{"compound": "vanadium monoselenide", "space_group": "#194", "method": "LDA+SOC", "remark": "not the ground state", "density of electronic states g(E) within roughly 0.2 eV on either side of the Fermi level [states/eV per atom]": 1.237, "maximum atom-resolved spin moment [Bohr magnetons]": 2.052, "largest single-atom μ_orb (magnitude) [Bohr magnetons]": 0.044}
{"compound": "Al4As3Sb", "space_group": "#25", "method": "DFT-PBEsol", "Voigt–Reuss–Hill shear modulus [GPa]": 36.16, "Hill Young's modulus E_H [GPa]": 91.85, "Poisson's ratio (Hill)": 0.270, "empirically estimated Vickers hardness [GPa]": 5.460, "longitudinal wave speed c_L in a polycrystal [km/s]": 5.449}
{"compound": "Cs2SeI4", "space_group": "I4/mmm", "system": "on the lattice of Cs2TeI4", "method": "HISS", "calculated band gap [eV]": 3.0}
{"compound": "LaTiPd2", "space_group": "#123", "method": "DFT (LDA)", "density of electronic states g(E) within roughly 0.2 eV on either side of the Fermi level [states/eV per atom]": 0.920, "average band velocity magnitude at E_F [10⁵ m/s]": 3.593}
{"compound": "CaMgGe", "space_group": "#216", "method": "DFT (LDA)", "hole eff. mass (directional harmonic avg.) [m₀]": 1.073}
{"compound": "WTi5C3N3", "space_group": "P4mm", "system": "on the lattice of HfTi5C3N3", "method": "DFT (r2SCAN)", "calculated band gap [eV]": 0.0}
{"compound": "LiScAuGa", "space_group": "#216", "method": "DFT-PBEsol", "low-frequency dielectric constant": 24}
{"compound": "cubic Hf3N4", "space_group": "I-43d", "system": "-3% uniaxial strain along [110]", "method": "DFT (LDA)", "calculated band gap [eV]": 0.8, "observed": "unstrained Hf3N4 (cubic (c-Hf3N4), I-43d): band gap 1.8 eV"}
{"compound": "Nb2NiAl3", "space_group": "#166", "method": "DFT (r2SCAN)", "heat of formation [eV atom⁻¹]": -0.6}
{"compound": "MgAg2GeSe4", "space_group": "I-4", "system": "+0.8% uniaxial strain along [100]", "method": "B1WC", "calculated band gap [eV]": 1.5}
{"compound": "BaCuBSe3", "space_group": "C2/m", "system": "at 2 GPa", "method": "DFT-PBEsol", "V/N [Å³/atom]": 22}
{"compound": "PbGe5", "space_group": "#8", "method": "DFT (r2SCAN)", "unit cell dimension a [angstrom]": 7.209, "length of lattice vector b [angstrom]": 4.162, "lattice constant c [angstrom]": 10.30, "density ρ [g/cm^3]": 6.130, "nearest-neighbor distance averaged over all atoms [angstrom]": 2.501, "average distance from Pb to its 4 nearest neighbors [angstrom]": 2.665}